First-principles data

formula, space group, theory, result
MoLaO4, "P4/nbm, no. 125", r2SCAN+U, magnetization M 0.00 μB/atom
CuBaGe, "P-6m2, no. 187", DFT (r2SCAN), 4p orbital population per Ge atom (occupied states) 3.8; mean energy of the filled germanium 4p states measured from the Fermi level -1.58 eV
Sc4BiAsTe2, P2/m, DFT (r2SCAN), ε2^inter(3 eV) 11; ε2^inter(5 eV) 8.7
C8H10Br2, C2/c, r2SCAN+rVV10, "b-axis hole mass mh,b 2.1 m0; hole eff. mass (7° from c) 12 m0; mh* (7° from a*) 17 m0"
Pr5Rh4Sn10, P4/mbm, DFT (r2SCAN), electronic density of states at the Fermi level N(EF) 0.46 per eV per atom
PtN2H8O2Cl2, "P2_1/m, no. 11", r2SCAN+rVV10, conduction-band effective mass 2.50 m0
Tl2SrSe2O8, "R-3m, no. 166", DFT (r2SCAN), energy separation ΔE to the next valence band 0.00 eV
Ni3Sb2Te2, "C2/m, no. 12", DFT (r2SCAN), ε2^inter(3 eV) 13; ε2^inter(5 eV) 7.4